Simulation summary

1. ordered Zn0.5Hg0.5Te (space group P-4m2, tetragonal): PBE E_mix (ref. ZnTe and HgTe, both F-43m) 13.15 meV atom⁻¹